Within r²SCAN+rVV10 with HSE06 band edges, orthorhombic AlInN₂(010) [wurtzite (10-10)] on an α-BiTaO₄(010) substrate is found to have a valence offset (film less substrate) of 0.183 eV and a conduction offset (film less substrate) of -1.52 eV.
Within r²SCAN+rVV10 with HSE06 band edges, monolayer MgCl₂ stacked on monolayer PtTe₂ (remark: this method failed a lab check: barrier for holes) is found to have a hole barrier from the lower sheet into the upper of 4.70 eV.
Within HSE, chalcopyrite BeGeAs₂ is found to have a calculated least direct gap of 1.69 eV and a calculated band gap with spin-orbit coupling of 1.17 eV.
Within r²SCAN+rVV10, orthorhombic Rb₂P₃(011) covered by cubic Ge(100) is found to have a work of separation of 1.15 J/m², a shortest distance across of 2.40 Å and an interface dipole of 2.55 eV.
P-6m2 InSe(0001) on P-3m1 CaMg2N2(0001) was studied in r²SCAN+rVV10, where its work of separation equals 0.410 J/m², its shortest distance across equals 2.95 Å and its interface dipole equals 1.12 eV.
Within r²SCAN+rVV10 with HSE06 band edges, P21/m TiS3(001) on P4mm BaTiO3(110) is found to have a valence offset (film less substrate) of 1.01 eV and a conduction offset (film less substrate) of -1.19 eV.
P63/mmc Mg(0001) on P63/mmc CuScO2(10-10) was studied in r²SCAN+rVV10, where its shortest distance across equals 2.01 Å and its interface dipole equals 0.923 eV.
Within r²SCAN+rVV10 with HSE06 band edges, cubic SrTe(100) on a cubic RbBr(100) substrate is found to have a valence offset (film less substrate) of 3.06 eV and a conduction offset (film less substrate) of -0.107 eV.
monoclinic Ta₂O₅(100) covered by tetragonal Bi₂O₂Te(112) was studied in r²SCAN+rVV10, where its work of separation equals 0.409 J/m², its shortest distance across equals 2.35 Å and its interface dipole equals -0.613 eV.
Within r²SCAN+rVV10 with HSE06 band edges, In(101) on Al2O3(0001) (corundum structure) is found to have an electron barrier of 4.86 eV.
Within r²SCAN+rVV10, Fm-3m Pd(111) on Cmc21 MoP2(010) is found to have a work of separation of 3.07 J/m², a shortest distance across of 2.17 Å and a contact potential of 0.471 eV.
AlCo on an a-ZrO₂ substrate was studied in r²SCAN (remark: a learned potential made the glass), where its work function of the parted electrode equals 4.18 eV and its unrelaxed work of separation equals 2.41 J/m².
a fcc Pb(100) contact on cubic RbI(100) was studied in r²SCAN+rVV10 with HSE06 band edges (remark: this method failed a lab check: a barrier's change between two metals on one substrate), where its electron barrier equals 2.05 eV and its hole barrier equals 2.56 eV.
the interface between Ir(111) and B-type pentoxide-structured Nb₂O₅(110) was studied in r²SCAN+rVV10 with HSE06 band edges, where its electron barrier equals 1.50 eV.
cubic MgAl₂O₄(100) covered by fcc Ni(100) was studied in r²SCAN+rVV10, where its shortest distance across equals 1.93 Å.
monolayer InSe stacked on monolayer MoₓW₁₋ₓS₂ (x = 0.5) was studied in r²SCAN+rVV10 with HSE06 band edges, where its electron barrier from the lower sheet into the upper equals -0.0305 eV.
Cd₈Pd₄Li (I4/mmm) was studied in r²SCAN, where its bulk modulus equals 79 GPa.
Within r²SCAN+rVV10 with HSE06 band edges, an orthorhombic BaAg₂(011) contact on cubic InP(110) (remark: this method failed a lab check: a barrier's change between two metals on one substrate) is found to have an electron barrier of 0.522 eV and a hole barrier of 0.860 eV.
Within r²SCAN+rVV10, cubic PbTe(100) covered by rhombohedral MoS₂(0001) is found to have a work of separation of 0.356 J/m², a shortest distance across of 3.53 Å and an interface dipole of 0.208 eV.
the interface between Au(111) and zircon-structured YVO₄(110) was studied in r²SCAN+rVV10 (remark: this method failed a lab check: a work of adhesion's change between two substrates), where its work of separation equals 0.470 J/m², its work of adhesion (at most twice the metal's surface energy) equals 0.469 J/m² and its contact angle equals 128 degrees.
Within r²SCAN+rVV10, I4/m CsAgO(110) on P21/m V2O5(001) is found to have a work of separation of 0.654 J/m², a shortest distance across of 2.71 Å and an interface dipole of -4.19 eV.
the interface between Au(111) and HfO₂(110) (polar orthorhombic hafnia type) was studied in r²SCAN+rVV10 (remark: this method failed a lab check: a work of adhesion's change between two substrates), where its work of separation equals 1.04 J/m², its work of adhesion (at most twice the metal's surface energy) equals 1.04 J/m² and its contact angle equals 98.5 degrees.
Within r²SCAN+rVV10, tetragonal FeF₂(001) covered by cubic SrSe(100) is found to have a work of separation of 1.58 J/m², a shortest distance across of 2.40 Å and an interface dipole of -0.669 eV.
Within r²SCAN+rVV10, the interface between Re(0001) and rutile-structured MgF₂(110) is found to have a spacing of 2.26 Å.